DFT results

With r2SCAN, we obtain for interstitial Pt in MgAl2O4 spinel (space group Fd-3m) a nearest-neighbor Pt-O distance (charge state +2) of 1.89 Å, a nearest-neighbor Pt-O distance (charge state +1) of 1.86 Å and a nearest-neighbor Pt-O distance (charge state 0) of 1.91 Å.